Simulation summary

r2SCAN on r2SCAN+rVV10 geometries predicts that a surface Rh atom (bonded to 9 Rh, and to Cl of the adsorbate; level with the adsorbate-free surface's top heavy atom; one of 6 alike) beside reacted Si2Cl6 (split into 2 × Cl2Si (on Rh) and 2 × Cl (on Rh)) on bare Rh(111) slab (1.01 nm⁻² coverage) (remark: other products may be lower) has a Rh Bader charge (ground state) of 0.09 e, a Bader charge on Rh in the core-hole state, including the charge of the hole of -0.04 e and an initial-state ΔBE(Rh 3d5/2) range across like atoms (max − min) of 0.14 eV.